{"formula": "isolated AlN(112̄0) slab of 10 cation planes built from the P6_3mc wurtzite phase", "case": "adsorbate density 4 H₂O/27 Å² on each face", "xc": "PBEsol on r2SCAN+rVV10 geometries", "remark": "the same calculation in r2SCAN+rVV10 missed its lab check", "surface energy σ (mean of both faces, relative to the crystal and free H2O at 0 K) [J m-2]": -2.24, "adsorption energy per H₂O relative to the bare film (negative if favorable) [eV]": -1.952}
{"formula": "non-crystalline AlF₃", "case": "reaction Al* + F* + SiCl4(g) → AlCl* + SiFCl3(g) at a top Al atom (originally bonded to 5 F), 1.39 nm² surface cell", "xc": "ωB97M-V//r2SCAN+rVV10", "remark": "not checked against measurements; one site of one small amorphous model", "energy of reaction for ligand uptake [eV]": -0.23}
{"formula": "gas-phase dissociative electron attachment e⁻ + InMe2(SMe) → InMe(SMe)⁻ + CH3", "xc": "CCSD(T)//ωB97X-D3(BJ)", "remark": "not checked against measurements", "minimum energy thermochemically required for the reaction at 0 K [eV]": 0.76}
{"formula": "a-GaZnO (Ga:Zn = 1:1)", "case": "O atom (neighbours Ga at 1.86 Å (which has 4 O), Ga at 1.87 Å (4 O), Zn at 2.01 Å (4 O); 2.56 Å from the defect) at interstitial H (charge 0; as H on metal; nearest metals Zn at 1.7 Å, Zn at 2.0 Å, Ga at 3.0 Å, Ga at 3.1 Å and Ga at 3.1 Å)", "xc": "r²SCAN", "remark": "a learned potential made the glass; this form is never the stable one in HSE06", "s-projected atomic spin population (PAW sphere) [electrons]": 0.006, "p contribution to the atom's net spin in its projector augmented-wave (PAW) sphere [electrons]": 0.084}
{"formula": "the reaction NH* + O* → OH* + N* on Si-terminated CoSi2(111) precovered with 16.1 Si per nm²", "case": "1.12 nm² cell", "xc": "r2SCAN+rVV10//rev-vdW-DF2", "remark": "the same calculation in rev-vdW-DF2 missed its lab check on clean surfaces' barriers", "energy barrier measured from the isolated adsorbed reactants [eV]": 0.57, "coverage-induced shift of the transition-state energy from its clean-surface value, both relative to the gas phase [eV]": -0.25}
{"formula": "clean Ru(0001) surface", "case": "surface Ru atom (bonded to 9 Ru, and to 2 C and Ru of the adsorbate; 0.2 Å above the adsorbate-free surface's top heavy atom) beside reacted RuCp2 (split into C10H9Ru (on Ru) and H (on Ru)), coverage = 0.99/nm2", "xc": "r2SCAN on r2SCAN+rVV10 geometries", "remark": "other products may be lower", "initial-state Bader charge of Ru (no core hole) [e]": 0.11, "Bader charge on Ru in the core-hole state, including the charge of the hole [e]": -0.19}
{"formula": "amorphous In-Ga-Zn oxide (In:Ga:Zn = 2:1:3)", "case": "O atom (bonded to 2 In and 2 Zn; 3.85 Å from the defect) at interstitial H (charge -1; as a hydroxyl; nearest metals Zn at 2.5 Å, Zn at 2.5 Å, Zn at 2.6 Å, In at 2.7 Å and In at 2.7 Å)", "xc": "LAK on r2SCAN geometries", "remark": "such values missed their lab check; a learned potential made the glass; metals trap two of the electrons, and in HSE06 such forms are almost never as stable as charge +1; includes a lasting rearrangement of the glass", "NQCC C_Q for ¹⁷O [MHz]": -2.31}
{"formula": "GaCl₃ precursor or reactant on an unpassivated α-Al₂O₃(0001) surface", "case": "molecularly adsorbed at 0.73 per nm²", "xc": "r2SCAN+rVV10", "remark": "not checked against measurements; counts from the monomer, though the vapour can be largely dimers", "E_slab+ads − E_slab − E_ads,free [eV]": -4.69}
{"formula": "zincblende GaP", "sg": "F4̄3m", "case": "Ge_P center", "xc": "HSE", "remark": "a charge may not be stable; not checked against measurements", "maximum stable charge state [e]": 1}
{"formula": "the gas-phase dissociative ionization e⁻ + TiCp(NH2) → Ti(NH2)⁺ + Cp + 2 e⁻", "xc": "CCSD(T)//ωB97X-D3(BJ)", "remark": "not checked against measurements", "minimum energy thermochemically required for the reaction at 0 K [eV]": 10.97}
{"formula": "Mo(110) with 0.9 F per nm² on its terrace", "case": "etch step *MoOF2 + *F → MoOF3(g) (the Mo is an adatom, and takes F from the terrace), 1.12 nm² cell", "xc": "r2SCAN+rVV10", "remark": "not checked against measurements", "E_a [eV]": 0.53}
{"formula": "HfO2", "sg": "Pca21", "case": "interstitial Ta", "xc": "HSE", "closest tantalum–oxygen distance, charge state +5 [angstrom]": 1.90, "closest tantalum–oxygen distance, charge state +4 [angstrom]": 1.92, "closest tantalum–oxygen distance, charge state +3 [angstrom]": 1.97, "closest tantalum–oxygen distance, charge state +2 [angstrom]": 2.03, "closest tantalum–oxygen distance, charge state +1 [angstrom]": 2.09, "closest tantalum–oxygen distance, charge state -1 [angstrom]": 2.13}
{"formula": "Si2ON2", "sg": "Cmc21", "case": "Ir on Si's site", "xc": "DD-RSH-CAM", "remark": "spin-orbit coupling matters here, and is left out; less sure for a partly filled d or f shell; the host's gap may be too wide", "transition level ε(+/0) measured from the VBM [eV]": 2.65, "transition level ε(+/0) measured down from the CBM [eV]": 5.46, "transition level ε(0/-) measured from the VBM [eV]": 4.16, "transition level ε(0/-) measured down from the CBM [eV]": 3.95, "transition level ε(-/2-) measured from the VBM [eV]": 5.63, "transition level ε(-/2-) measured down from the CBM [eV]": 2.47}
{"formula": "α-cristobalite SiO₂(101) with a surface fluorine density of 4.9 nm⁻²", "case": "etch step (*O)3SiF + Cl(g) → (*O)2SiClF + *O• (Cl• breaking the Si-O back bond, from the Si side), 1.63 nm² surface cell", "xc": "HSE06-D3(BJ)//r2SCAN+rVV10", "remark": "this method missed its lab check on barriers; a lower path may exist; semilocal DFT tends to lower or remove radicals' barriers", "forward barrier from the adsorbed state [eV]": 1.57, "backward activation energy E_a,b [eV]": 0.38, "overall E_a (max. rise from any state to a later state) [eV]": 1.57}
{"formula": "amorphous InGaZnO4", "case": "O atom (neighbours Ga at 1.80 Å (which has 4 O), Zn at 1.90 Å (4 O), Zn at 1.95 Å (4 O)), defect-free, quenched sample 2, 1 eV broadening, energy scale calibrated to ZnO's measured peak", "xc": "r2SCAN with a full core hole", "remark": "such values missed their lab check; a learned potential made the glass", "E_onset (O K-edge, σ = 0.25 Mb) [eV]": 532.29, "O K-edge XAS centroid (528–548 eV) [eV]": 538.46, "O K-edge NEXAFS peak energy (sole peak) [eV]": 535.4}
{"formula": "molybdenite (MoS₂)", "sg": "P6₃/mmc", "case": "Pb_Mo center", "xc": "DD-RSH-CAM", "maximum stable charge state [e]": 0.00, "lowest stable charge state [e]": -2}